Q: What does r²SCAN give for an As atom occupying a Sn lattice site (8-fold site) in BaPtSn₃ [I4mm] (substituted fraction x = 1/15)?
A: The average DOS within approximately ±0.4 eV of the Fermi level is 0.335 states/eV per atom.